- bare wurtzite ZnO(10-10), Cl atom (bonded to 2 Zn of the surface) of reacted MoO2Cl2 (split into ClMoO2 (on O and Zn) and Cl (on Zn)), coverage 0.75 per nm²: r²SCAN+rVV10 (remark: other products may be lower) bond length Cl-Zn (to the surface) 2.33 Å, height above the adsorbate-free surface's top heavy atom 1.8 Å